Calculated properties

Q: What does PBEsol give for a (11-20) slab of N<sub>2</sub>WZn (P6<sub>3</sub>/mmc) (film thickness 7.2 Å)?
A: The γ<sub>surf</sub> is 2.81 J m-2.

Task: estimate the r2SCAN result for a (101) slab of MoO<sub>6</sub>V<sub>2</sub> (P4<sub>2</sub>/mnm) (film thickness 8.1 Å) (remark: doubtful: it includes the strain energy of another functional's geometry).
Answer: γ<sub>surf</sub> 1.09 J m-2

Task: estimate the EAM (force field) result for a (110) slab of Au<sub>5</sub>Ta (P4/mmm) (film thickness 6.2 Å).
Answer: γ<sub>surf</sub> 1.11 J m-2

Task: estimate the SevenNet-l3i5 (machine-learned potential) result for a (001) slab of Mg<sub>2</sub>O<sub>3</sub>Zn (P4/nmm) (film thickness 12.7 Å).
Answer: γ<sub>surf</sub> 0.61 J m-2

Task: estimate the MACE-MPA-0 (machine-learned potential) result for a (110) slab of Al<sub>3</sub>CuRu (I4mm) (film thickness 6.6 Å).
Answer: γ<sub>surf</sub> 1.26 J m-2

Task: estimate the MACE-MPA-0 (machine-learned potential) result for a (010) slab of ScSeTe (Cmcm) (film thickness 7.2 Å).
Answer: γ<sub>surf</sub> 0.49 J m-2

Q: What does PBEsol give for a (010) slab of P<sub>6</sub>Sc<sub>5</sub>Y (C2/m) (film thickness 16.9 Å)?
A: The γ<sub>surf</sub> is 1.72 J m-2.

Q: What does r2SCAN give for a (11-20) slab of BPt (P-3m1) (film thickness 4.6 Å)?
A: The γ<sub>surf</sub> is 1.87 J m-2.

Q: What does r2SCAN give for a (100) slab of CsF<sub>4</sub>Sb (C2) (film thickness 15.1 Å)?
A: The γ<sub>surf</sub> is 0.12 J m-2.

Q: What does PBEsol+U give for the (11-20) surface of Ti6NO2 (P-31m) (5.1 Å film) (remark: doubtful: it includes the strain energy of another functional's geometry)?
A: The γ<sub>surf</sub> is 2.73 J m-2.

Task: estimate the r2SCAN result for a (100) slab of arsenopyrite-type P<sub>2</sub>Rh (P2<sub>1</sub>/c) (film thickness 15.8 Å).
Answer: γ<sub>surf</sub> 1.18 J m-2

Q: What does PBEsol give for the (110) surface of Hf2MoIn (P4/mmm) (4.8 Å film)?
A: The γ<sub>surf</sub> is 1.90 J m-2.

Q: What does LDA give for the (010) surface of CdZn3S4 (Cm) (9.6 Å film) (remark: doubtful: it includes the strain energy of another functional's geometry)?
A: The γ<sub>surf</sub> is 0.52 J m-2.

Task: estimate the optB86b-vdW result for a (100) slab of RhSi<sub>2</sub>Ti<sub>2</sub> (P4/mbm) (film thickness 6.1 Å) (remark: doubtful: it includes the strain energy of another functional's geometry).
Answer: γ<sub>surf</sub> 2.50 J m-2

Task: estimate the PBEsol result for a (001) slab of alpha-Br<sub>2</sub>Ga (Pnna) (film thickness 5.0 Å).
Answer: γ<sub>surf</sub> 0.03 J m-2

Q: What does r2SCAN+SOC give for a (110) slab of CaMgYZn (F-43m) (film thickness 10.4 Å)?
A: The γ<sub>surf</sub> is 0.84 J m-2.